Computed values

With DFT (r2SCAN), we obtain for tetragonal PbRbI2Br (P4/mmm) a CBM effective mass of 0.17 m₀.
With DFT (r2SCAN), we obtain for hexagonal AgLa3GeS7 (P6_3) (-1% biaxial strain in the (0001) plane) a CBM effective mass of 0.96 m₀.
With SCAN, we obtain for spinel Cr2MgO4 (-2.4% uniaxial strain along [111]) (remark: not the ground state) a CBM effective mass of 1.02 m₀.
With DFT-PBE, we obtain for trigonal ordered Ga0.5Al0.5N (P3m1) a CBM effective mass of 0.23 m₀.
With DFT (r2SCAN), we obtain for hexagonal ordered InGa0.5Al0.5S3 (P-6m2) (at 0.5 GPa) a CBM effective mass of 0.15 m₀.
Calculations on monoclinic ordered SnSe1.25S0.75 (Cm) (-1% uniaxial strain along [100]) with PBE+D3 yield a CBM effective mass of 0.31 m₀.
Calculations on rhombohedral GaBO3 (R-3c) (on the lattice of AlBO3) with DFT-PBE yield a CBM effective mass of 0.61 m₀.
With DFT-PBEsol, we obtain for tetragonal SnTi2Sr3O9 (P4/mmm) (-1.2% uniaxial strain along [100]) a CBM effective mass of 0.60 m₀.
With r²SCAN+D3(BJ), we obtain for realgar (AsS) (P2_1/c) a CBM effective mass of 0.83 m₀.
Calculations on MgAg2SiTe4 (I-4) with DFT (LDA) yield a CBM effective mass of 0.09 m₀.
Calculations on rhombohedral AlGaScInO6 (R3) (+0.75% uniaxial strain along [0001]) with DFT-PBEsol yield a CBM effective mass of 0.34 m₀.
Calculations on hexagonal GaSc5N6 (P-6m2) with DFT-PBEsol yield a CBM effective mass of 0.51 m₀.
With DFT-PBEsol, we obtain for tetragonal SnBa3S5 (I4/mcm) a CBM effective mass of 0.64 m₀.
With DFT-PBEsol, we obtain for Al4PAs2Sb (Pmm2) (remark: doubtful) a CBM effective mass of 0.28 m₀.
With DFT (LDA), we obtain for monoclinic ordered LiGa0.5In0.5O2 (C2/m) a CBM effective mass of 0.36 m₀.
Calculations on trigonal ordered NaGa0.5Al0.5O2 (P-3m1) with DFT-PBEsol yield a CBM effective mass of 0.29 m₀.
With DFT-PBE, we obtain for tetragonal Hf2BiLiO6 (I-42m) a CBM effective mass of 0.47 m₀.
Calculations on orthorhombic ordered Hf0.75Zr0.25O2 (Cmmm) (at 15 GPa) with DFT-PBEsol (remark: doubtful) yield a CBM effective mass of 0.81 m₀.
With DFT-PBEsol, we obtain for NaCuO (I4/mmm) (+2% biaxial strain in the (001) plane) a CBM effective mass of 0.58 m₀.
With DFT (LDA), we obtain for Mg2AsI (P3m1) a CBM effective mass of 0.13 m₀.
Calculations on Zn2STe (R3m) (+1.6% biaxial strain in the (0001) plane) with DFT-PBEsol yield a CBM effective mass of 0.11 m₀.
With GLLB-SC, we obtain for an atomically thin sheet of MoW2Se6 a CBM effective mass of 0.46 m₀.
Calculations on rhombohedral InGa2N3 (R3) (+0.8% uniaxial strain along [0001]) with DFT-PBEsol yield a CBM effective mass of 0.10 m₀.
Calculations on trigonal Sc2Ge2Se5 (P-3m1) with rev-vdW-DF2 yield a CBM effective mass of 0.24 m₀.
Calculations on monoclinic ordered SnGe0.5Si1.5N4 (Pm) with DFT (LDA) yield a CBM effective mass of 0.34 m₀.
With DFT-PBEsol, we obtain for trigonal ZnMgPI (P3m1) (at 2 GPa) a CBM effective mass of 0.19 m₀.
With DFT (LDA), we obtain for orthorhombic SnPbCs2I6 (Pmc2_1) (+0.75% biaxial strain in the (001) plane) a CBM effective mass of 0.47 m₀.
Calculations on Sc2ZnSiO6 (P-6m2) with DFT-PBEsol yield a CBM effective mass of 0.53 m₀.
With DFT-PBE, we obtain for AlCu2InO4 (P2/m) a CBM effective mass of 0.54 m₀.
Calculations on trigonal MoSnCaO6 (P312) with DFT-PBEsol yield a CBM effective mass of 0.76 m₀.
With DFT (r2SCAN), we obtain for cubic SnZrBa2O6 (Fm-3m) a CBM effective mass of 0.45 m₀.
Calculations on orthorhombic GeTi2O6 (C222) (on the lattice of GeHf2O6) with DFT-PBE yield a CBM effective mass of 1.37 m₀.